DFT results

trirutile-type MgTa<sub>2</sub>O<sub>6</sub>, substitutional Au impurity at the Ta site, substitution level 1/8 | HSE06 | calculated E<sub>gap</sub> (HOMO-LUMO) 2.333 eV